crystal; symmetry; case; method; result
Pd2CaSi2; I4/mmm, tetragonal; -; DFT (LDA); computed band gap 0.00 eV
rock-salt lanthanum monotelluride; -; -4.5% biaxial strain in the (111) plane; DFT-r2SCAN; "mean density of states in a window of roughly ±0.2 eV centred on E_F 0.594 states/eV per atom; average Fermi velocity 7.046 10⁵ m/s; E_strain 19.98 meV atom⁻¹; average in-plane stress (tensile positive) -2.200 GPa"